With r²SCAN, we obtain for the neutral point defect V_{In} (site 6 of 8) in ordered InAs0.375Sb0.625 (#160) (48-atom cell) a mean outward relaxation of the nearest neighbours around the defect of -0.449 Å and a largest atomic shift in the host crystal of 0.466 Å. With GGA-PBEsol, we obtain for S3TiV (#11) (remark: without LO-TO splitting) a maximum zone-center phonon frequency (no LO-TO splitting) of 441 1/cm.